[DFT-PBEsol] trigonal Bi2 Cs1 K4 Li1 [P3m1, no. 156]: formation energy = -0.35 eV/atom
[DFT-PBEsol] cubic Cd1 Ga7 [Fm-3m, no. 225]: formation energy = 0.03 eV/atom